Simulation summary

According to HSE06 hybrid DFT, TiNbC2 in R3m has a lowest ω_opt(Γ) (< 0 if imaginary) of 193.5 cm^-1. According to GGA-PBEsol, HfPd in Cmcm has a lowest ω_opt(Γ) (< 0 if imaginary) of 90.74 cm^-1. According to PET-MAD-S 1.6 (machine-learned potential), BaLaCu2Sb2 in P-3m1 has a lowest ω_opt(Γ) (< 0 if imaginary) of 67.89 cm^-1. According to PET-OMAD-S (machine-learned potential), Ba2Zr2AsP in Imma has a lowest ω_opt(Γ) (< 0 if imaginary) of 55.94 cm^-1. According to GGA-PBEsol, Co₂InSc in Fm3̄m has a lowest ω_opt(Γ) (< 0 if imaginary) of 193.8 cm^-1. According to GGA-PBEsol, Al₂InN₃ in P3m1 (+2.25% equibiaxial strain in (101̄0), other strain components zero) has a lowest ω_opt(Γ) (< 0 if imaginary) of 61.49 cm^-1. According to GGA-PBEsol, N₄NbRu₃ in Pm3̄m has a lowest ω_opt(Γ) (< 0 if imaginary) of -392.9 cm^-1. According to r2SCAN meta-GGA, ordered Rb₀.₅K₀.₅S₃ in C2/m has a lowest ω_opt(Γ) (< 0 if imaginary) of -65.14 cm^-1. According to PET-OMAD-S (machine-learned potential), SrAu2Ga in R-3m has a lowest ω_opt(Γ) (< 0 if imaginary) of 73.98 cm^-1. At the GGA-PBEsol level, PbVZr in I4/mmm shows a lowest ω_opt(Γ) (< 0 if imaginary) of 58.22 cm^-1. At the DFT-LDA level, ordered AlAs₀.₂₅P₀.₇₅ in P3m1 shows a lowest ω_opt(Γ) (< 0 if imaginary) of 68.63 cm^-1. According to PET-OMat-S (machine-learned potential), Mg₂S₇Zn₅ in R3m has a lowest ω_opt(Γ) (< 0 if imaginary) of 34.82 cm^-1, a mean phonon thermal conductivity κph at a temperature of 300 K of 13.90 W/(m·K), a basal-plane (⊥ c) lattice thermal conductivity at T = 300 K of 15.87 W/(m·K), a lattice thermal conductivity κL along c at 300 K of 9.964 W/(m·K) and a direction-averaged lattice contribution to the thermal conductivity at 300 K with every element isotopically pure of 14.44 W/(m·K). At the PET-OMat-S (machine-learned potential) level, Cu₃Rh in Pmmm shows a lowest ω_opt(Γ) (< 0 if imaginary) of 115.3 cm^-1. At the HSE06 hybrid DFT level, AlPd₂Ta in P4/mmm (+1% equibiaxial strain in (001)) shows a lowest ω_opt(Γ) (< 0 if imaginary) of 116.1 cm^-1. According to MACE-MPA-0 (machine-learned potential), Ni₅Sn in R32 has a lowest ω_opt(Γ) (< 0 if imaginary) of 95.41 cm^-1. At the HSE06 hybrid DFT level, ordered Cs₀.₅K₀.₅Br in R3̄m (under an applied pressure of 1 GPa) shows a lowest ω_opt(Γ) (< 0 if imaginary) of 64.91 cm^-1. According to r2SCAN meta-GGA, Cd₂HgSe₃ in Cc (+1.5% equibiaxial strain in (001)) has a lowest ω_opt(Γ) (< 0 if imaginary) of 24.42 cm^-1. At the rigid-ion Morse (force field) level, rutile SnO2 in P42/mnm (+3% biaxial strain in the (100) plane, other dimensions held) shows a lowest ω_opt(Γ) (< 0 if imaginary) of 161.5 cm^-1. According to GGA-PBEsol, Cs₂I₂KNaO in Immm (-2.4% equibiaxial strain in (001)) has a lowest ω_opt(Γ) (< 0 if imaginary) of 25.31 cm^-1, a one-third of the trace of the high-frequency dielectric tensor of 3.359 and a static refractive index n(0) averaged over directions of 1.833. According to SevenNet-l3i5 (machine-learned potential), CoGaMn₂ in F4̄3m (+3.6% equibiaxial strain in (001), other strain components zero) has a lowest ω_opt(Γ) (< 0 if imaginary) of 33.83 cm^-1. At the GGA-PBEsol level, AlF₆NaSr in P312 shows a lowest ω_opt(Γ) (< 0 if imaginary) of 51.13 cm^-1, a one-third of the trace of the high-frequency dielectric tensor of 1.994, a static refractive index n(0) averaged over directions of 1.412 and a birefringence (ne − no) of 0.000. At the GGA-PBEsol level, LaNiSn in P6₃/mmc shows a lowest ω_opt(Γ) (< 0 if imaginary) of 53.07 cm^-1. At the r²SCAN+rVV10 level, MoSnTe₄ in Pmmn shows a lowest ω_opt(Γ) (< 0 if imaginary) of 26.68 cm^-1. At the PET-OMAD-S (machine-learned potential) level, Ga₃LuZn in I4mm shows a lowest ω_opt(Γ) (< 0 if imaginary) of 37.56 cm^-1. At the r2SCAN meta-GGA level, ordered In₀.₄Al₀.₆As₀.₈Sb₀.₂ in Cm shows a lowest ω_opt(Γ) (< 0 if imaginary) of 52.66 cm^-1. At the r2SCAN meta-GGA level, F₆NiSr in R3̄m shows a lowest ω_opt(Γ) (< 0 if imaginary) of -47.87 cm^-1. At the r2SCAN meta-GGA level, Br₄LiNaSr in Cm (under an applied pressure of 2 GPa) shows a lowest ω_opt(Γ) (< 0 if imaginary) of 32.78 cm^-1. At the r2SCAN meta-GGA level, CGe₄Si₅ in R3m (-2% uniaxial deformation along [0001]) shows a lowest ω_opt(Γ) (< 0 if imaginary) of 64.89 cm^-1. At the HSE06 hybrid DFT level, HgMg₄Te₆Zn in P3m1 (fixed Cd₄HgZnTe₆ cell) shows a lowest ω_opt(Γ) (< 0 if imaginary) of 19.82 cm^-1. According to GGA-PBEsol, ordered InP₀.₈Sb₀.₂ in I4̄m2 (-3% equibiaxial strain in (001)) has a lowest ω_opt(Γ) (< 0 if imaginary) of 31.28 cm^-1. According to rev-vdW-DF2, CsGe₂KPd in P6̄m2 has a lowest ω_opt(Γ) (< 0 if imaginary) of 19.23 cm^-1. According to GGA-PBEsol, VRh2Pd in P4/mmm has a lowest ω_opt(Γ) (< 0 if imaginary) of 72.88 cm^-1, a basal-plane ρe-ph at 300 K of 22.95 μΩ cm, a phonon-limited resistivity along the c axis at 300 K of 25.21 μΩ cm, a dimensionless electron–phonon coupling λel-ph of 0.456 and a 300 K electron mean free path of 4.418 nm.